Computed values

optB88-vdW//rev-vdW-DF2 gives the reaction CH3OH* → CH3O* + H* on Mo(321) precovered with 3.0 (CH3)3CN per nm² (1.67 nm² cell) (remark: the same calculation in rev-vdW-DF2 missed its lab check on clean surfaces' barriers; the layer has a lower arrangement that the search missed; the search may have missed a lower arrangement of the layer; any barrier to entering the layer is left out) an energy of the transition state relative to the gas-phase reactant of -0.57 eV.